Calculated properties

[HISS + one-dimensional multiphonon theory with HSE06 coupling] wurtzite GaN (P63mc), Fe on Ga's site next to Sn on Ga's site, net spin 5 μB at charge +1 and 4 μB at charge 0, in a metastable form at charge 0 (remark: other routes probably dominate; such values missed their lab check badly, and real capture can be far faster): direct multiphonon electron capture cross-section at 300 K, charge state +1 = 2.8e-19 cm², hole capture cross-section σp at 300 K via direct multiphonon emission, defect charge q = 0 before capture = 2.1e-24 cm²
[r²SCAN + one-dimensional multiphonon theory with HSE06 coupling] 4H-SiC (P63mc), B on C's site next to Mg on Si's site, on the quasi-cubic site of C and the quasi-cubic site of Si, net spin 1 μB at charge +2 and 2 μB at charge +1 (remark: it has rearranged away from the named sites; one charge is never the lowest (negative U); the same atoms are lower as another defect; from an extrapolated curve; other routes probably dominate; such values missed their lab check badly, and real capture can be far faster): direct multiphonon electron capture cross-section at 300 K, charge state +2 = 6.7e-20 cm², hole capture cross-section σp at 300 K via direct multiphonon emission, defect charge q = +1 before capture = 1.1e-20 cm²
[HSE06 + one-dimensional multiphonon theory] monoclinic hafnium dioxide (P2_1/c), C replacing O complexed with La replacing Hf (C_{O}–La_{Hf}), on the O site with 3 Hf neighbours at a mean 2.08 Å, net spin 1 μB at charge +2 and 2 μB at charge +1, in a metastable form at charge +2 (remark: it has rearranged away from the named sites; one charge is never the lowest (negative U); other routes probably dominate; such values missed their lab check badly, and real capture can be far faster): direct multiphonon electron capture cross-section at 300 K, charge state +2 = 2e-19 cm², direct multiphonon electron capture cross-section at 150 K, charge state +2 = 1.4e-20 cm², direct multiphonon electron capture cross-section at 450 K, charge state +2 = 2.2e-18 cm², nonradiative electron capture coefficient at 300 K, direct multiphonon emission, for a center initially in charge state +2 = 1.8e-12 cm³/s, activation energy of the electron capture cross-section near 300 K, charge state +2 = 0.14 eV
[r²SCAN + one-dimensional multiphonon theory with HSE06 coupling] alpha-Al2O3 (R-3c), Au on Al's site, net spin 1 μB at charge -1 and 0 μB at charge -2 (remark: the carrier changes its orbital on the way; such values missed their lab check badly, and real capture can be far faster): direct multiphonon electron capture cross-section at 300 K, charge state -1 = 3.7e-23 cm²
[HSE06 + one-dimensional multiphonon theory] wurtzite ZnO (P63mc), Ag on Zn's site next to a vacancy of O, net spin 0 μB at charge +1 and 1 μB at charge 0 (remark: one charge is never the lowest (negative U); from an extrapolated curve; near or past the s-wave limit, so it only shows fast capture; such values missed their lab check badly, and real capture can be far faster): direct multiphonon electron capture cross-section at 300 K, charge state +1 = 1.8e-12 cm², direct multiphonon electron capture cross-section at 150 K, charge state +1 = 3.6e-12 cm², direct multiphonon electron capture cross-section at 450 K, charge state +1 = 1.2e-12 cm², nonradiative electron capture coefficient at 300 K, direct multiphonon emission, for a center initially in charge state +1 = 4.3e-05 cm³/s, activation energy of the electron capture cross-section near 300 K, charge state +1 = -0.03 eV
[HISS + one-dimensional multiphonon theory with HSE06 coupling] beta-trisilicon tetranitride, O replacing N complexed with a vacant N site (O_{N}–Va_{N}), on the N site with 3 Si neighbours at a mean 1.73 Å and the N site with 3 Si neighbours at a mean 1.74 Å, net spin 0 μB at charge 0 and 1 μB at charge -1, in a metastable form at charge 0 (remark: from an extrapolated curve; such values missed their lab check badly, and real capture can be far faster): direct multiphonon electron capture cross-section at 300 K, charge state 0 = 5.7e-20 cm²
[r²SCAN + one-dimensional multiphonon theory with HSE06 coupling] rutile SnO2 (P42/mnm), Sc on Sn's site, net spin 1 μB at charge 0 and 0 μB at charge -1 (remark: depends on the cell's size; near or past the s-wave limit, so it only shows fast capture; such values missed their lab check badly, and real capture can be far faster): hole capture cross-section σp at 300 K via direct multiphonon emission, defect charge q = -1 before capture = 4.4e-14 cm²
[HSE06 + one-dimensional multiphonon theory] MgO (magnesia), vacant O site (Va_{O}), net spin 1 μB at charge +1 and 0 μB at charge 0 (remark: other routes probably dominate; such values missed their lab check badly, and real capture can be far faster): direct multiphonon electron capture cross-section at 300 K, charge state +1 = 5.2e-17 cm², direct multiphonon electron capture cross-section at 150 K, charge state +1 = 5e-17 cm², direct multiphonon electron capture cross-section at 450 K, charge state +1 = 1.1e-16 cm², nonradiative electron capture coefficient at 300 K, direct multiphonon emission, for a center initially in charge state +1 = 1e-09 cm³/s, activation energy of the electron capture cross-section near 300 K, charge state +1 = 0.03 eV
[HISS + one-dimensional multiphonon theory with HSE06 coupling] InGaZnO4 (indium gallium zinc oxide) (P2/m), F replacing O complexed with Li replacing Zn (F_{O}–Li_{Zn}), with its cations ordered, on the O site with 3 In + 1 Zn neighbours at a mean 2.12 Å, net spin 2 μB at charge +2 and 1 μB at charge +1 (remark: such values missed their lab check badly, and real capture can be far faster): hole capture cross-section σp at 300 K via direct multiphonon emission, defect charge q = +1 before capture = 2.4e-20 cm²
[r²SCAN + one-dimensional multiphonon theory with HSE06 coupling] GaAs (gallium(III) arsenide), Sb replacing Ga (Sb_{Ga}), net spin 1 μB at charge +1 and 0 μB at charge 0 (remark: such values missed their lab check badly, and real capture can be far faster): direct multiphonon electron capture cross-section at 300 K, charge state +1 = 7.1e-14 cm²
[HSE06 + one-dimensional multiphonon theory] beta-gallia (C2/m), vanadium replacing Ga, on the Ga site with 6 O neighbours at a mean 2.00 Å, net spin 1 μB at charge +1 and 2 μB at charge 0 (remark: other routes probably dominate; depends on where the coupling is taken; such values missed their lab check badly, and real capture can be far faster): direct multiphonon electron capture cross-section at 300 K, charge state +1 = 1.6e-22 cm², direct multiphonon electron capture cross-section at 150 K, charge state +1 = 2.1e-22 cm², direct multiphonon electron capture cross-section at 450 K, charge state +1 = 1.9e-22 cm², nonradiative electron capture coefficient at 300 K, direct multiphonon emission, for a center initially in charge state +1 = 3.7e-15 cm³/s, activation energy of the electron capture cross-section near 300 K, charge state +1 = 0.00 eV
[DD-r²SCAN + one-dimensional multiphonon theory with HSE06 coupling] anatase titania, Cr replacing Ti (Cr_{Ti}), net spin 2 μB at charge 0 and 3 μB at charge -1 (remark: the carrier changes its orbital on the way; the host also self-traps holes; from an extrapolated curve; other routes probably dominate; such values missed their lab check badly, and real capture can be far faster): hole capture cross-section σp at 300 K via direct multiphonon emission, defect charge q = -1 before capture = 8.8e-18 cm²
[HSE06 + one-dimensional multiphonon theory] Si (elemental silicon), Au substitutional complexed with an interstitial Mn atom (Au_{Si}–Mn_{i}), net spin 3 μB at charge +1 and 4 μB at charge 0 (remark: may be a broken-symmetry spin state; from an extrapolated curve; other routes probably dominate; such values missed their lab check badly, and real capture can be far faster): hole capture cross-section σp at 300 K via direct multiphonon emission, defect charge q = 0 before capture = 8.5e-19 cm², hole capture cross-section σp at 150 K via direct multiphonon emission, defect charge q = 0 before capture = 1.6e-20 cm², hole capture cross-section σp at 450 K via direct multiphonon emission, defect charge q = 0 before capture = 9.3e-18 cm², hole capture coefficient Cp at 300 K by direct multiphonon capture, initial charge state 0 = 1.3e-11 cm³/s, thermal activation energy of σp near 300 K, hole capture by the defect in charge state 0 = 0.16 eV
[HSE06 + one-dimensional multiphonon theory] CuAu-I ordered GaInAs2, As on the Ga site (As_{Ga}), net spin 1 μB at charge +1 and 0 μB at charge 0 (remark: such values missed their lab check badly, and real capture can be far faster): direct multiphonon electron capture cross-section at 300 K, charge state +1 = 5e-14 cm², direct multiphonon electron capture cross-section at 150 K, charge state +1 = 1e-13 cm², direct multiphonon electron capture cross-section at 450 K, charge state +1 = 3.2e-14 cm², nonradiative electron capture coefficient at 300 K, direct multiphonon emission, for a center initially in charge state +1 = 3e-06 cm³/s, activation energy of the electron capture cross-section near 300 K, charge state +1 = -0.03 eV
[HSE06 + one-dimensional multiphonon theory] bixbyite indium sesquioxide, Tc replacing In (Tc_{In}), on the In site with 6 O neighbours at a mean 2.19 Å, net spin 2 μB at charge +2 and 3 μB at charge +1, in a metastable form at charge +1 (remark: the host also self-traps holes; the repulsion is overstated; such values missed their lab check badly, and real capture can be far faster): hole capture cross-section σp at 300 K via direct multiphonon emission, defect charge q = +1 before capture = 9.7e-22 cm², hole capture cross-section σp at 150 K via direct multiphonon emission, defect charge q = +1 before capture = 1.2e-23 cm², hole capture cross-section σp at 450 K via direct multiphonon emission, defect charge q = +1 before capture = 9.2e-21 cm², hole capture coefficient Cp at 300 K by direct multiphonon capture, initial charge state +1 = 5.1e-15 cm³/s, thermal activation energy of σp near 300 K, hole capture by the defect in charge state +1 = 0.15 eV